Computed values

initially bare rutile SnO2(110), after replacing 0.8 O per nm² by 2 F each, 1.29 nm² cell by r2SCAN+rVV10 (remark: from a provisional projection; sensitive to the slab's thickness) → ICOHP(F-Sn), mean for added F bonded to 2 Sn -3.59 eV, mean BO(F–Sn) by ICOBI, added F bonded to 2 Sn 0.33